Ag2HgHfSTe3 (Cm)
functional: r2SCAN
mean distance from the Hf site to its 4 nearest neighbours: 2.661 Å